Task: estimate the HSE06-D3(BJ)//r²SCAN+rVV10 result for the etch step (*Ge)2SiCl2 + HCl(g) → (*Ge)SiCl3 + *GeH (HCl breaking the Si-Ge back bond; once the site has reacted with 1 Cl2; Ge in place of two of the site's Si neighbours) on Si(100)-(2×1), with one Cl on each dimer atom (1.18 nm² cell) (remark: not checked against measurements; includes the strain of a crowded layer).
Answer: E_ads of the reactant prior to reaction (more negative = stronger binding) -0.18 eV, product energy with respect to the separated reactants -0.03 eV and reaction energy from the separated reactants to the product, at the best site found -0.94 eV

Task: estimate the r²SCAN+rVV10 result for wurtzite GaN co-doped with Sr (25% of cation sites) and Hf (25% of cation sites) (cell and ions relaxed to zero stress, one Ga24Sr12Hf12N48 SQS cell, single ferroelectric domain) (remark: not checked against measurements).
Answer: piezoelectric modulus e33 1.71 C/m2, piezoelectric modulus e31 -0.42 C/m2, piezoelectric modulus e15 -0.31 C/m2 and piezoelectric stress constant e31,f of a clamped thin film -1.42 C/m2